DFT results

* yttrium ruthenium iridium silicide YRuIrSi<sub>2</sub> (I-4m2, tetragonal): MACE-MPA-0 (machine-learned potential) formation energy per atom -1.03 eV atom⁻¹
* Mg3Pt2PdGa3 (P-62m): optPBE-vdW (remark: doubtful: it includes the strain energy of another functional's geometry) formation energy per atom -0.66 eV atom⁻¹
* VW2Si6 (I4/mmm): PBEsol formation energy per atom -0.48 eV atom⁻¹
* scandium titanium antimonide ScTi<sub>2</sub>Sb (Cmcm, orthorhombic): PET-MAD-S 1.6 (machine-learned potential) formation energy per atom -0.63 eV atom⁻¹
* ordered In<sub>0.5</sub>Ga<sub>1.5</sub>NSb (R3m, rhombohedral): PET-MAD-S 1.6 (machine-learned potential) formation energy per atom 0.11 eV atom⁻¹
* intermetallic Ni<sub>5</sub>CuAl<sub>4</sub> (P4/mmm, tetragonal): HSE06 (remark: doubtful: it includes the strain energy of another functional's geometry) formation energy per atom -0.57 eV atom⁻¹
* TiRh2Al (I4/mmm): LDA (remark: doubtful: it includes the strain energy of another functional's geometry) formation energy per atom -1.00 eV atom⁻¹
* Rb2O4ICl (C2/m): MACE-MPA-0 (machine-learned potential) formation energy per atom -0.91 eV atom⁻¹
* intermetallic Ta<sub>2</sub>WAu (Ama2, orthorhombic): PET-OMAD-S (machine-learned potential) formation energy per atom 0.04 eV atom⁻¹
* intermetallic NbPd<sub>8</sub> (I4/mmm, tetragonal): rev-vdW-DF2 (remark: doubtful: it includes the strain energy of another functional's geometry) formation energy per atom -0.29 eV atom⁻¹
* BiSb<sub>5</sub>Se<sub>4</sub>S<sub>2</sub>Te<sub>3</sub> (P1, triclinic): rev-vdW-DF2 formation energy per atom -0.22 eV atom⁻¹
* intermetallic FeNi<sub>2</sub>W (P4/mmm, tetragonal): PET-OMat-S (machine-learned potential) formation energy per atom 0.00 eV atom⁻¹
* intermetallic MgTiIrGa (F-43m, cubic): PBEsol formation energy per atom -0.57 eV atom⁻¹
* Sr<sub>5</sub>TaSb<sub>3</sub>O<sub>15</sub> (P3m1, trigonal): r2SCAN formation energy per atom -2.61 eV atom⁻¹
* hafnium tantalum platinum silicide Hf<sub>3</sub>TaPt<sub>4</sub>Si<sub>4</sub> (Pm, monoclinic): PBEsol formation energy per atom -1.06 eV atom⁻¹
* intermetallic LaYBi<sub>2</sub> (R-3m, rhombohedral): PBEsol formation energy per atom -1.01 eV atom⁻¹